Simulation summary

Sc2BiSe (R-3m), Ta-on-Sc substitution, 1-in-14 replacement / r²SCAN / DOS within ~0.4 eV of EF: 0.426 states/eV per atom
Ti2W4CN5 (P3m1), neutral W monovacancy (site 3 of 4), 48-atom supercell / HSE / DOS within ~0.4 eV of EF: 0.329 states/eV per atom
yttrium monocarbide (YC) (C2/m) / r2SCAN+rVV10 / DOS within ~0.4 eV of EF: 0.515 states/eV per atom
Rb2Al3 (I4/mmm) / PBEsol+D3(BJ) / DOS within ~0.4 eV of EF: 0.175 states/eV per atom